Computed values

| crystal | case | method | remark | adatom detachment energy (one atom, final state an isolated adatom) [eV] |
|---|---|---|---|---|
| 6-atom Ta cluster on the Rh(111) surface | best structure from the search, no reaction with the substrate | r2SCAN+rVV10 | this method missed its lab check; a larger cell may hold a lower, longer shape; the program warned about an electronic state; the slab's magnetism may be an artefact | -0.01 |
| a 6-atom Sn cluster on Si(100)-(2×1), with one H on each dimer atom | lowest form found, unreacted with the surface | DFT (PBEsol) | the same calculation in r2SCAN+rVV10 missed its lab check; the intact adatom is only metastable; rests on an intact structure that is metastable against reacting with the surface | 2.28 |